First-principles data

Calculations on W₂MoO₉ in Cmmm with WC (remark: doubtful: the gap is so narrow that the bands may be crossed or inverted) yield a calculated smallest direct gap of 0.900 eV.
Calculations on ordered SnS₁.₇₅Se₀.₂₅ in R3m ([0001] axis strained uniaxially by +1%) with PET-OMAD-S+D3(BJ) (machine-learned potential) yield a volume of 22.2 Å³ per atom.
Calculations on Si₂GeSb₄ in P2₁/m with PBE yield a lattice constant a of 11.01 Å, a lattice constant b of 4.117 Å, a lattice constant c of 11.11 Å, a density of 4.424 g/cm³, a mean distance to the nearest neighbour of 2.666 Å and a β of the conventional cell of 113.3 °.
Calculations on CO2 in C2/c with PBEsol (remark: doubtful) yield a hole mass (harmonic mean over directions) of 1.873 m_e.
Calculations on B2 NiTi in Pm-3m with RPBE yield a density of states within about 0.2 eV of the Fermi level of 1.374 states/eV per atom and a mean Fermi velocity of 3.447 10⁵ m/s.
Calculations on Ba2RuTaO6 in P4/mmm with MACE-MPA-0 (machine-learned potential) yield a bulk modulus of 156 GPa.
With MACE-MPA-0 (machine-learned potential), we obtain for Mn₃Fe₃GaSi in R3m ([0001] axis strained uniaxially by +1.5%) a volume of 11.8 Å³ per atom.
Calculations on rutile-type ZrO₂ with PET-OMat-S (machine-learned potential) yield a lowest optical phonon at the zone centre (negative if imaginary) of 78.22 cm⁻¹.
Calculations on InNaO in P4/mmm with r2SCAN yield a density of states within about 0.2 eV of the Fermi level of 0.195 states/eV per atom and a mean Fermi velocity of 6.177 10⁵ m/s.
With PET-OMat-S (machine-learned potential), we obtain for GdYN₂ in P6̄m2 (P = 5 GPa) (remark: without LO-TO splitting) a highest zone-center phonon of 432 cm⁻¹.
As measured, unstrained BN (hexagonal, P63/mmc) has a band gap of 6.5 eV (approximate). Calculations on h-BN in P6₃/mmc (uniaxial ε_[112̄0] = +2.4%, ε_⊥ = 0) with B3LYP yield a calculated band gap of 5.07 eV.
Calculations on Cd4HgSe2Te3 in Imm2 with PET-OMAD-S (machine-learned potential) yield a shear modulus (Hill average) of 13.92 GPa, a Young's modulus (Hill average) of 37.80 GPa, a Poisson's ratio (Hill average) of 0.358, a longitudinal speed of sound in a polycrystal of 3.181 km/s, a transverse speed of sound in a polycrystal of 1.495 km/s and an elastic Debye temperature of 158.2 K.